When the reaction N-H* + SiMe3(OMe) → N-SiMe3* + MeOH (SiMe3(OMe) = methoxytrimethylsilane) on a-Si₃N₄ with 4.3 NH₂/nm² and 4.3 NH/nm² (surface cell area 1.16 nm²) is calculated with r2SCAN+rVV10 (remark: one patch of a glass that a learned potential made; the slab has a lower form), the q_Bader of the reacting N atom at the transition state is -1.75 e, the q_Bader of the reacting H atom at the transition state is 0.50 e, the q_Bader of the reacting Si atom at the transition state is 2.98 e and the q_Bader of the reacting O atom at the transition state is -1.26 e.